Computed values

Formula & Method & Remark & Result \\
\hline
isolated Mg(ads) at step B (triangular microfacet) of Hf(0001) & r2SCAN+rVV10 & this method missed its lab check on barriers; the slab's magnetism may be an artefact & migration barrier on the upper terrace, by hopping 0.145 eV; diffusion barrier for hopping along the lower step edge 0.315 eV; interlayer hopping barrier E$_{a}$, upper step edge → lower terrace 0.810 eV; Ehrlich–Schwoebel barrier for hopping (step-descent saddle energy minus terrace saddle energy) 0.689 eV; exchange barrier for interlayer transport down the step, measured from the upper-edge site 1.011 eV; additional step-edge barrier for exchange descent, taken as descent saddle energy minus terrace saddle energy 0.890 eV \\
Sn monomer at an A step (square microfacet) on Co(0001) & RPBE & the same calculation in r2SCAN+rVV10 missed its lab check on barriers & migration barrier on the upper terrace, by hopping 0.032 eV; diffusion barrier for hopping along the lower step edge 0.222 eV; interlayer hopping barrier E$_{a}$, upper step edge → lower terrace 0.484 eV; Ehrlich–Schwoebel barrier for hopping (step-descent saddle energy minus terrace saddle energy) 0.452 eV; exchange barrier for interlayer transport down the step, measured from the upper-edge site 0.549 eV; additional step-edge barrier for exchange descent, taken as descent saddle energy minus terrace saddle energy 0.517 eV \\
isolated Pt(ads) at step B (triangular microfacet) of Ti(0001) & RPBE & the same calculation in r2SCAN+rVV10 missed its lab check on barriers & migration barrier on the upper terrace, by hopping 0.179 eV; diffusion barrier for hopping along the lower step edge 0.160 eV; interlayer hopping barrier E$_{a}$, upper step edge → lower terrace 1.268 eV; Ehrlich–Schwoebel barrier for hopping (step-descent saddle energy minus terrace saddle energy) 1.028 eV; exchange barrier for interlayer transport down the step, measured from the upper-edge site 0.463 eV; additional step-edge barrier for exchange descent, taken as descent saddle energy minus terrace saddle energy 0.223 eV \\
single In adatom at a close-packed step of Mo(110) & RPBE & the same calculation in r2SCAN+rVV10 missed its lab check on barriers & migration barrier on the upper terrace, by hopping 0.188 eV; diffusion barrier for hopping along the lower step edge 0.228 eV; interlayer hopping barrier E$_{a}$, upper step edge → lower terrace 0.456 eV; Ehrlich–Schwoebel barrier for hopping (step-descent saddle energy minus terrace saddle energy) 0.355 eV; exchange barrier for interlayer transport down the step, measured from the upper-edge site 1.138 eV; additional step-edge barrier for exchange descent, taken as descent saddle energy minus terrace saddle energy 1.037 eV \\
isolated Zr(ads) at step B (triangular microfacet) of Ru(0001) & DFT-PBEsol & the same calculation in r2SCAN+rVV10 missed its lab check on barriers & migration barrier on the upper terrace, by hopping 0.381 eV; diffusion barrier for hopping along the lower step edge 0.273 eV; interlayer hopping barrier E$_{a}$, upper step edge → lower terrace 0.982 eV; Ehrlich–Schwoebel barrier for hopping (step-descent saddle energy minus terrace saddle energy) 0.829 eV; exchange barrier for interlayer transport down the step, measured from the upper-edge site 0.750 eV; additional step-edge barrier for exchange descent, taken as descent saddle energy minus terrace saddle energy 0.597 eV \\
single Ir adatom at a close-packed step of Ag(100) & r2SCAN+rVV10 & this method missed its lab check on barriers; the adatom is metastable, as it's lower once it enters or rearranges the surface & migration barrier on the upper terrace, by hopping 1.035 eV; diffusion barrier for hopping along the lower step edge 0.622 eV; interlayer hopping barrier E$_{a}$, upper step edge → lower terrace 1.365 eV; Ehrlich–Schwoebel barrier for hopping (step-descent saddle energy minus terrace saddle energy) 0.365 eV; exchange barrier for interlayer transport down the step, measured from the upper-edge site 0.262 eV; additional step-edge barrier for exchange descent, taken as descent saddle energy minus terrace saddle energy -0.739 eV \\
a single Ni adatom at a B step (with a triangular microfacet) of Zr(0001) & RPBE & the same calculation in r2SCAN+rVV10 missed its lab check on barriers; the adatom is metastable, as it's lower once it enters or rearranges the surface; the program warned about an electronic state; the slab's magnetism may be an artefact & migration barrier on the upper terrace, by hopping 0.173 eV; diffusion barrier for hopping along the lower step edge 0.078 eV; interlayer hopping barrier E$_{a}$, upper step edge → lower terrace 1.213 eV; Ehrlich–Schwoebel barrier for hopping (step-descent saddle energy minus terrace saddle energy) 1.030 eV; exchange barrier for interlayer transport down the step, measured from the upper-edge site 0.376 eV; additional step-edge barrier for exchange descent, taken as descent saddle energy minus terrace saddle energy 0.192 eV \\
single Ni adatom at a close-packed step of Ta(110) & r2SCAN+rVV10 & this method missed its lab check on barriers; the program warned about an electronic state; the slab's magnetism may be an artefact & migration barrier on the upper terrace, by hopping 0.515 eV; interlayer hopping barrier E$_{a}$, upper step edge → lower terrace 1.235 eV; Ehrlich–Schwoebel barrier for hopping (step-descent saddle energy minus terrace saddle energy) 0.815 eV; exchange barrier for interlayer transport down the step, measured from the upper-edge site 0.748 eV; additional step-edge barrier for exchange descent, taken as descent saddle energy minus terrace saddle energy 0.327 eV \\
single Pt adatom at a close-packed step of V(110) & r2SCAN+rVV10 & this method missed its lab check on barriers & migration barrier on the upper terrace, by hopping 0.527 eV; diffusion barrier for hopping along the lower step edge 0.484 eV; interlayer hopping barrier E$_{a}$, upper step edge → lower terrace 1.468 eV; Ehrlich–Schwoebel barrier for hopping (step-descent saddle energy minus terrace saddle energy) 1.151 eV; exchange barrier for interlayer transport down the step, measured from the upper-edge site 0.289 eV; additional step-edge barrier for exchange descent, taken as descent saddle energy minus terrace saddle energy -0.029 eV \\
a single Cu adatom at a close-packed step of Au(100) & RPBE & the same calculation in r2SCAN+rVV10 missed its lab check on barriers & migration barrier on the upper terrace, by hopping 0.674 eV; diffusion barrier for hopping along the lower step edge 0.455 eV; interlayer hopping barrier E$_{a}$, upper step edge → lower terrace 0.767 eV; Ehrlich–Schwoebel barrier for hopping (step-descent saddle energy minus terrace saddle energy) 0.078 eV; exchange barrier for interlayer transport down the step, measured from the upper-edge site 0.291 eV; additional step-edge barrier for exchange descent, taken as descent saddle energy minus terrace saddle energy -0.398 eV \\
Sb monomer at an A step (square microfacet) on Ni(111) & RPBE & the same calculation in r2SCAN+rVV10 missed its lab check on barriers & migration barrier on the upper terrace, by hopping 0.086 eV; diffusion barrier for hopping along the lower step edge 0.361 eV; interlayer hopping barrier E$_{a}$, upper step edge → lower terrace 0.551 eV; Ehrlich–Schwoebel barrier for hopping (step-descent saddle energy minus terrace saddle energy) 0.499 eV; exchange barrier for interlayer transport down the step, measured from the upper-edge site 0.336 eV; additional step-edge barrier for exchange descent, taken as descent saddle energy minus terrace saddle energy 0.284 eV \\
a single Bi adatom at a close-packed step of W(110) & DFT-PBEsol & the same calculation in r2SCAN+rVV10 missed its lab check on barriers & migration barrier on the upper terrace, by hopping 0.585 eV; diffusion barrier for hopping along the lower step edge 0.428 eV; interlayer hopping barrier E$_{a}$, upper step edge → lower terrace 0.763 eV; Ehrlich–Schwoebel barrier for hopping (step-descent saddle energy minus terrace saddle energy) 0.447 eV \\